Q: What does r2SCAN+rVV10 give for a neutral Ge vacancy in Al2GeTe (I-42d) (Ge-rich)?
A: The formation energy is 2.9 eV.